Calculated properties

PW91 gives Ni2HfSi2(100) surface (I4/mmm, no. 139) (3.7 Å thick film) (remark: doubtful: it includes the strain energy of another functional's geometry) a surface energy γ of 2.01 J/m².

PBEsol predicts that PdRh(10-11) surface (R-3m, no. 166) (9.3 Å thick film) has a surface energy γ of 2.18 J/m².

r2SCAN gives ZrHfSi2(100) surface (Pmn21, no. 31) (3.8 Å thick film) (remark: doubtful: it includes the strain energy of another functional's geometry) a surface energy γ of 1.99 J/m².

r2SCAN gives antiferrodistortive TiSrO3(100) surface (5.6 Å thick film) a surface energy γ of 1.07 J/m².

r2SCAN predicts that NiPtGe(100) surface (Pmmn, no. 59) (4.2 Å thick film) has a surface energy γ of 1.38 J/m².

LDA gives B5N2P3(010) surface (Imm2, no. 44) (7.4 Å thick film) (remark: doubtful: it includes the strain energy of another functional's geometry) a surface energy γ of 2.16 J/m².

r2SCAN predicts that the (010) surface of Hf4CN3 (C2/m) (4.8 Å film) has a surface energy γ of 3.40 J/m².

rev-vdW-DF2 predicts that hcp Os(10-10) surface (9.4 Å thick film) (remark: doubtful: it includes the strain energy of another functional's geometry) has a surface energy γ of 4.05 J/m².

r2SCAN gives the (010) surface of TiTaAl4 (Amm2) (7.8 Å film) a surface energy γ of 1.93 J/m².

PBEsol gives L11 CuNi(10-10) surface (R-3m, no. 166) (4.3 Å thick film) a surface energy γ of 2.31 J/m².

CHGNet 0.3.0 (machine-learned potential) gives α-AlNaO2(11-20) surface (R-3m, no. 166) (4.3 Å thick film) a surface energy γ of 1.15 J/m².

PW91 gives the (010) surface of PtPdGeSi (Pmc21) (12.2 Å film) (remark: doubtful: it includes the strain energy of another functional's geometry) a surface energy γ of 1.38 J/m².

PBE gives the (010) surface of Ir5CoAl6 (Cmmm) (6.4 Å film) a surface energy γ of 1.92 J/m².

MACE-MPA-0 (machine-learned potential) gives SnPbSeTe(11-20) surface (R3m, no. 160) (8.9 Å thick film) a surface energy γ of 0.18 J/m².

rigid-ion Morse (force field) gives SnGeO4(100) surface (P-421m, no. 113) (9.2 Å thick film) a surface energy γ of 2.04 J/m².

r2SCAN gives Fe2As(100) surface (P4/nmm, no. 129) (8.9 Å thick film) (remark: doubtful: it includes the strain energy of another functional's geometry) a surface energy γ of 1.07 J/m².

PET-OMat-S (machine-learned potential) predicts that ZnCd2SeTe2(010) surface (Imm2, no. 44) (4.4 Å thick film) has a surface energy γ of 0.18 J/m².

LDA predicts that Ni3Pd(100) surface (Pmmn, no. 59) (6.2 Å thick film) (remark: doubtful: it includes the strain energy of another functional's geometry) has a surface energy γ of 2.43 J/m².

PET-OMAD-S (machine-learned potential) predicts that Tl2Ba(11-20) surface (P63/mmc, no. 194) (7.9 Å thick film) has a surface energy γ of 0.53 J/m².

MACE-MPA-0 (machine-learned potential) predicts that the (11-20) surface of In2GaAs3 (P3m1) (6.4 Å film) has a surface energy γ of 0.48 J/m².

SevenNet-l3i5 (machine-learned potential) gives WSnO4(110) surface (I41md, no. 109) (4.8 Å thick film) a surface energy γ of 0.57 J/m².

MACE-MPA-0 (machine-learned potential) predicts that the (11-20) surface of A-type Y2O3 (P-3m1) (7.3 Å film) has a surface energy γ of 1.35 J/m². Experimentally, Y2O3 (cubic, Ia-3) has a mean surface energy of 1.66 J/m² (surface enthalpy).

PET-OMat-S (machine-learned potential) predicts that Nb2HfCN2(010) surface (Imm2, no. 44) (4.4 Å thick film) has a surface energy γ of 1.31 J/m².

r2SCAN gives ZrSiO4(100) surface (I-4m2, no. 119) (7.4 Å thick film) (remark: doubtful: it includes the strain energy of another functional's geometry) a surface energy γ of 0.77 J/m².